Q: What does PBEsol give for monoclinic SnCd5S2Te4 [Cm, No. 8] (remark: without LO-TO splitting)?
A: The top zone-centre optical mode is 194 cm⁻¹.

Task: estimate the HSE06 result for orthorhombic Ag2CdSnS2Se2 [Fmm2, No. 42].
Answer: formation energy -0.4 eV atom⁻¹